First-principles data

Calculations on an O atom (bonded to 1 In, 1 Ga and 1 Zn; 3.54 Å from the defect) at interstitial H (charge -1; as H on metal; nearest metals Zn at 1.6 Å, In at 1.8 Å, Zn at 3.0 Å, Ga at 3.2 Å and In at 3.3 Å) in InGaZnO4 (amorphous, quench rate = 270 K/ps) with r²SCAN (remark: such values missed their lab check; a learned potential made the glass; usually not the lowest form at this charge; includes a lasting rearrangement of the glass) yield a quadrupole coupling C_Q of ¹⁷O of 4.25 MHz and a field-gradient asymmetry η of 0.38.